First-principles data

[r2SCAN+rVV10] AgInTe2 in I-42d, (100) surface (remark: perhaps lowered by a distortion): surface formation energy = 0.46 J m⁻²
[r2SCAN+rVV10] ordered CdTe₀.₇₅S₀.₂₅ in Pmm2, (001) surface: surface formation energy = 0.49 J m⁻²
[r²SCAN] silver antimonate (AgSbO₃) in Pmma, (001) surface: surface formation energy = 0.79 J m⁻²
[r²SCAN] ordered YGe₀.₅Si₀.₅ in P2₁/m, (101̄) surface: surface formation energy = 1.06 J m⁻²